First-principles data

compound & space group & theory & volume [Å³/atom] \\
\hline
Eu$_2$Fe(BO$_3$)$_2$ & C2/m & r2SCAN+U & 12 \\
Cr2RuN & R3m & r²SCAN & 11 \\
ZrTe$_2$ (zirconium ditelluride) & R$\bar{3}$m & r2SCAN+rVV10 & 32 \\
PtSnP & P21/c & r²SCAN & 19 \\
LiEu$_2$(CN$_2$)Br$_3$ & Fd$\bar{3}$m & r²SCAN & 21 \\
CoF$_2$·2H$_2$O & P$\bar{1}$ & r2SCAN+U+rVV10 & 8 \\
Pd4Pt3Cu & C2/m & r²SCAN & 15 \\
HfRhCuSn & F$\bar{4}$3m & r²SCAN & 16 \\